Computed values

[DFT-HSE06] PbSb2Te4, atomically thin sheet: electron affinity = 4.3 eV
[DFT-PBEsol] (010)-oriented ordered Hf0.5Zr0.5O2 surface in P2_1/m, 3.6 Å slab: electron affinity = 2.5 eV
[DFT-r2SCAN] (100)-oriented β-GeTe surface, 12.0 Å slab (remark: doubtful: the cells may differ in a second way, such as a distortion that only some of them made, so their differences needn't come from the stated change): electron affinity = 3.8 eV [measured: GeTe (R3m): electron affinity = 4.2 eV (2e+20 carriers per cm³, from Al-Al2O3-GeTe junction, tunnelling)]
[WC] trigonal Te in P3121, (0001) surface, 11.9 Å film: electron affinity = 5.0 eV [measured: Te (hexagonal, P3121): electron affinity = 4.44 eV]
[HSE06@PBE] (001)-oriented rutile ZnF2 surface, 6.3 Å slab: electron affinity = 4.1 eV
[DFT-PBE] (110)-oriented chalcopyrite ZnSnP2 surface in I-42d, 6.0 Å slab: electron affinity = 4.8 eV [measured: ZnSnP2 (chalcopyrite, I-42d): electron affinity = 4.25 eV]
[DFT (LDA)] indium iodide (InI) in Cmcm, (010)-oriented surface, 6.2 Å slab: electron affinity = 3.0 eV
[DFT (LDA)] (010)-oriented alpha-PbO2-type TiO2 surface, 10.9 Å slab: electron affinity = 4.8 eV [measured: TiO2 (rutile, P42/mnm): electron affinity = 4 eV (single crystal, derived from Au barrier height, assuming effective mass 9 m0, Au Schottky barrier)]
[LAK] HfZrSn2N4Cl4, atomically thin sheet (remark: doubtful): electron affinity = 5.3 eV
[DFT (LDA)] (11-20)-oriented In3Ga2P2As3 surface in R3m, 6.2 Å slab: electron affinity = 4.7 eV
[DFT-PBE] (11-20)-oriented ordered Ga0.75Al0.25N surface in P3m1, 6.4 Å slab: electron affinity = 3.9 eV
[DFT-PBEsol] (100)-oriented alpha-cristobalite SiO2 surface in P4_32_12, 5.0 Å slab: electron affinity = 2.8 eV [measured: SiO2 (amorphous): electron affinity = 0.9 eV (300 K, approximate)]
[WC] (010)-oriented orthorhombic ZnSb surface, 3.8 Å slab: electron affinity = 3.5 eV
[DFT (LDA)] Sb2Te3 in R-3m, atomically thin sheet, 3-layer slab: electron affinity = 4.4 eV
[DFT-HSE06] hafnium platinum sulfide (HfPtS4) in P2/m, atomically thin sheet, 3-layer slab (remark: doubtful: the cells may differ in a second way, such as a distortion that only some of them made, so their differences needn't come from the stated change): electron affinity = 5.0 eV
[PBE+D3(BJ)] zinc-blende GaSb in F-43m, (110) surface, 6.6 Å film: electron affinity = 4.5 eV [measured: electron affinity = 4.06 eV (single crystal, (110) face, photoelectric threshold minus gap)]